According to SCAN, Ta2MoO8 (Cmm2) (+6.75% shear strain between [010] and [001]) has a stress in shear of 3.697 GPa.
At the r²SCAN level, intermetallic Ru7Al (Fm-3m) (shear strain of +2.25% between the [110] and [001] directions) shows a stress in shear of 4.071 GPa.
At the PBEsol level, C3Ge2Sn5 (P3m1) (shear strain of +2.25% between the [1-100] and [11-20] directions) shows a stress in shear of 1.067 GPa.
According to revTPSS, orthorhombic BaO3Ti (shear strain of +1.5% between the [010] and [100] directions) has a stress in shear of 1.855 GPa.